Computed values

Cl5 Mn2 Rb1 (Cmcm) by r2SCAN+U+rVV10 -> vibrational free energy (50 K) 26 meV/atom, vibrational free energy (100 K) 21 meV/atom, vibrational free energy (200 K) -2 meV/atom, vibrational free energy (298 K) -36 meV/atom, vibrational free energy (600 K) -183 meV/atom, vibrational free energy (1000 K) -438 meV/atom
S3 Te1 Tl2 (Pnma) by r2SCAN+rVV10 -> vibrational free energy (50 K) 22 meV/atom, vibrational free energy (100 K) 13 meV/atom, vibrational free energy (200 K) -17 meV/atom, vibrational free energy (298 K) -59 meV/atom, vibrational free energy (600 K) -230 meV/atom, vibrational free energy (1000 K) -517 meV/atom
Ba2 In1 Te5 Y1 (Cmc21) by r2SCAN+rVV10 -> vibrational free energy (50 K) 16 meV/atom, vibrational free energy (100 K) 8 meV/atom, vibrational free energy (200 K) -24 meV/atom, vibrational free energy (298 K) -67 meV/atom, vibrational free energy (600 K) -244 meV/atom, vibrational free energy (1000 K) -540 meV/atom
Sr3LaRhO6 (R-3c) by DFT (r2SCAN) -> vibrational free energy (50 K) 50 meV/atom, vibrational free energy (100 K) 48 meV/atom, vibrational free energy (200 K) 36 meV/atom, vibrational free energy (298 K) 15 meV/atom, vibrational free energy (600 K) -89 meV/atom, vibrational free energy (1000 K) -283 meV/atom
B1 P2 Rb3 (C2/c) by r2SCAN+rVV10 -> vibrational free energy (50 K) 36 meV/atom, vibrational free energy (100 K) 29 meV/atom, vibrational free energy (200 K) 2 meV/atom, vibrational free energy (298 K) -35 meV/atom, vibrational free energy (600 K) -190 meV/atom, vibrational free energy (1000 K) -452 meV/atom
B1 H4 N1 O8 P2 Zn1 (P-1) by DFT (r2SCAN) -> vibrational free energy (50 K) 156 meV/atom, vibrational free energy (100 K) 155 meV/atom, vibrational free energy (200 K) 149 meV/atom, vibrational free energy (298 K) 138 meV/atom, vibrational free energy (600 K) 79 meV/atom, vibrational free energy (1000 K) -43 meV/atom
Y3InS6 (Pnnm) by DFT (r2SCAN) -> vibrational free energy (50 K) 36 meV/atom, vibrational free energy (100 K) 33 meV/atom, vibrational free energy (200 K) 17 meV/atom, vibrational free energy (298 K) -9 meV/atom, vibrational free energy (600 K) -132 meV/atom, vibrational free energy (1000 K) -353 meV/atom
As3 Cd2 Sb1 Sn2 (C2) by r2SCAN+rVV10 -> vibrational free energy (50 K) 24 meV/atom, vibrational free energy (100 K) 17 meV/atom, vibrational free energy (200 K) -9 meV/atom, vibrational free energy (298 K) -46 meV/atom, vibrational free energy (600 K) -204 meV/atom, vibrational free energy (1000 K) -473 meV/atom
cesium tetrabromothallate (P212121) by r2SCAN+rVV10 -> vibrational free energy (50 K) 12 meV/atom, vibrational free energy (100 K) 0.0 meV/atom, vibrational free energy (200 K) -38 meV/atom, vibrational free energy (298 K) -89 meV/atom, vibrational free energy (600 K) -288 meV/atom, vibrational free energy (1000 K) -613 meV/atom
Na6MnS4 (P63mc) by DFT (r2SCAN) -> vibrational free energy (50 K) 32 meV/atom, vibrational free energy (100 K) 28 meV/atom, vibrational free energy (200 K) 10 meV/atom, vibrational free energy (298 K) -19 meV/atom, vibrational free energy (600 K) -151 meV/atom, vibrational free energy (1000 K) -384 meV/atom
Br8 Ca3 Na2 (C2/m) by r2SCAN+rVV10 -> vibrational free energy (50 K) 21 meV/atom, vibrational free energy (100 K) 13 meV/atom, vibrational free energy (200 K) -15 meV/atom, vibrational free energy (298 K) -54 meV/atom, vibrational free energy (600 K) -220 meV/atom, vibrational free energy (1000 K) -500 meV/atom
CsErP2O7 (P21/c) by DFT (r2SCAN) -> vibrational free energy (50 K) 84 meV/atom, vibrational free energy (100 K) 82 meV/atom, vibrational free energy (200 K) 70 meV/atom, vibrational free energy (298 K) 51 meV/atom, vibrational free energy (600 K) -39 meV/atom, vibrational free energy (1000 K) -210 meV/atom
Ce1 Hf7 O16 (P-1) by DFT (r2SCAN) -> vibrational free energy (50 K) 66 meV/atom, vibrational free energy (100 K) 64 meV/atom, vibrational free energy (200 K) 55 meV/atom, vibrational free energy (298 K) 39 meV/atom, vibrational free energy (600 K) -48 meV/atom, vibrational free energy (1000 K) -218 meV/atom
CaMnGe2O6 (C2/c) by r2SCAN+U -> vibrational free energy (50 K) 69 meV/atom, vibrational free energy (100 K) 67 meV/atom, vibrational free energy (200 K) 58 meV/atom, vibrational free energy (298 K) 42 meV/atom, vibrational free energy (600 K) -44 meV/atom, vibrational free energy (1000 K) -213 meV/atom
Sr2SiO4 (Fddd) by DFT (r2SCAN) -> vibrational free energy (50 K) 70 meV/atom, vibrational free energy (100 K) 68 meV/atom, vibrational free energy (200 K) 57 meV/atom, vibrational free energy (298 K) 39 meV/atom, vibrational free energy (600 K) -52 meV/atom, vibrational free energy (1000 K) -227 meV/atom
yttrium polyphosphate (C2221) by DFT (r2SCAN) -> vibrational free energy (50 K) 98 meV/atom, vibrational free energy (100 K) 97 meV/atom, vibrational free energy (200 K) 89 meV/atom, vibrational free energy (298 K) 76 meV/atom, vibrational free energy (600 K) 4 meV/atom, vibrational free energy (1000 K) -141 meV/atom